We ran r2SCAN on orthorhombic WMg₂CaN₄ (Pmn2₁) and found that its electron band mass is 1.30 mₑ. We ran r2SCAN+U on trigonal PuPdCsCl₆ (P312) and found that its formation enthalpy is -1.79 eV per atom. We ran r2SCAN on tetragonal Ga₂IrOsNb₂Li₂ (P-4m2) and found that its n(Nb 4d) per atom summed over filled states is 4.3, its occupied Nb 4d band centre relative to EF is -2.11 eV, its n(Os 5d) per atom summed over filled states is 7.0, its occupied Os 5d band centre relative to EF is -2.39 eV, its n(Ir 5d) per atom summed over filled states is 7.9 and its occupied Ir 5d band centre relative to EF is -2.97 eV. When SrNi5As3 (Cmcm) is calculated with r2SCAN, the real part of the dielectric constant at a wavelength of 633 nm is -5.5 and the imaginary dielectric function ε2(633 nm) is 18. We ran r2SCAN with spin–orbit coupling on hexagonal Fe₁₃Y₃B₂ (P6/mmm) and found that its anisotropy constant K is -1.21 MJ/m³, its magnetocrystalline anisotropy (MCA) is -0.14 meV per magnetic atom and its spin magnetization is 1.35 T. When La2Cr2Si2N (C2/m) is calculated with r2SCAN, the antiferromagnetic-to-paramagnetic transition temperature is 1030 K, the MFA critical temperature Tc is 1520 K, the Curie–Weiss θ is -1020 K, the spin wave (SW) bandwidth WSW is 332 meV and the max. magnon speed is 96 km s⁻¹. We ran r2SCAN+rVV10 on tetragonal Bi₂Eu₂KRb (P4mm) and found that its mh (∥ ab) is 36 mₑ. We ran r2SCAN+U+rVV10 shifted to the HSE06 gap on trigonal VMnKCl₆ (P312) and found that its calculated onset–gap separation (E_onset − E_gap) is 0.17 eV, its direct absorption onset at α = 10 μm⁻¹ is 4.72 eV, its absorption coefficient at 589 nm from direct transitions is 0.00 per μm and its ideal solar conversion efficiency of a 0.5 micron thick PV cell without phonon-assisted absorption is 6.8 %. We ran r2SCAN+rVV10 on triclinic PtC₁₀N₂H₁₀Cl₂ (P-1) and found that its formation enthalpy is -0.13 eV per atom. When tetragonal Au₃PdSr₂As₄ (P-4m2) is calculated with r2SCAN, the density is 8.99 g/cm^3. We ran r2SCAN+rVV10 on triclinic RuRbBrCl₆ (P1) and found that its E_above_hull is 55 meV/atom, its E_coh is 2.87 eV per atom and its density is 3.10 g/cm^3. We ran r2SCAN on orthorhombic GaCdRbF₆ (Imma) and found that its dNN(Ga–F) is 1.87 Å, its dNN(Cd–F) is 2.15 Å and its dNN(Rb–F) is 2.97 Å. When Tl2SnO3 (Pnma) is calculated with r2SCAN, the energy separation between the two highest valence bands is 0.00 eV. When orthorhombic Ag₅Ba₆ (Immm) is calculated with r2SCAN, the interband contribution to ε2 at 3 eV is 7.7 and the interband contribution to ε2 at 5 eV is 3.9. When TaPd2Au6 (C2/m) is calculated with r2SCAN, the Bader partial charge averaged over Ta sites is 1.74 e, the Bader partial charge averaged over Pd sites is -0.15 e and the Bader partial charge averaged over Au sites is -0.24 e. We ran r2SCAN+rVV10 on rhombohedral PuLa₃Rb₃S₈ (R-3m) and found that its local magnetic moment on Pu is 4.00 μB.